Computed values

According to PBEsol, Sc5AlN6 (C2/m) has an energy of formation of -1.93 eV per atom.
At the MACE-MPA-0+D3(BJ) (machine-learned potential) level, BaSr2Hf3O9 (P-3m1, No. 164) (remark: without LO-TO splitting) shows a top optical phonon of 811 cm⁻¹.
At the PBEsol level, beta-CuCl ((0001) plane strained biaxially by -1.5%) shows an energy relative to the unstrained cell of 1.875 meV/atom and a mean in-plane stress, positive in tension of -0.953 GPa.
According to r²SCAN, TaZr2W4Al (P4/mmm, No. 123) has a density of states within about 0.2 eV of the Fermi level of 0.950 states/eV per atom.